First-principles data

CaPdP (Pmc21) / HSE06 / mean atomic volume: 20 Å3/atom
fluorite-type platinum dialuminide (Fm-3m) / r2SCAN+SOC / DOS within ~0.2 eV of E_F: 0.380 states/eV per atom / mean Fermi speed: 9.793 10⁵ m/s